DFT results

DFT (PBEsol) run on Li₂NiAlO₄ (C2/m), +0.75% biaxial strain in the (001) plane finished: volume per atom = 8.2 A^3/atom